{"formula": "glassy 40.8Al₂O₃·31SiO₂·28.2SrO", "xc": "DFT (r2SCAN)", "remark": "a learned potential made the glass", "static dielectric constant": 7.828}
{"formula": "glassy Ge₄₇As₈Se₄₅", "xc": "r2SCAN+rVV10", "remark": "a learned potential made the glass", "electronic dielectric constant": 12.2, "static dielectric constant": 22.5}
{"formula": "amorphous Zn52Ga24Al17Zr7 oxide", "xc": "r2SCAN with HSE06's shift", "remark": "a learned potential made the glass", "refractive index at 633 nm": 1.899}
{"formula": "glassy Hf₀.₅₁La₀.₂₉Sc₀.₂O₁.₂₉₈N₀.₃₀₅", "xc": "r2SCAN+rVV10", "remark": "a learned potential made the glass", "mean Born charge (Hf) [e]": 4.69, "mean Born charge (La) [e]": 4.26, "mean Born charge (N) [e]": -3.16, "mean Born charge (O) [e]": -2.62, "mean Born charge (Sc) [e]": 3.68}